Computed values

When interstitial He in Hf5Ge4 (Pnma) is calculated with r2SCAN meta-GGA, the He binding energy (one added atom) is -2.62 eV, the relaxation volume of one He interstitial is 7.9 Å^3 and the ΔM_tot of the cell on adding one He atom is 0.00 μ_B.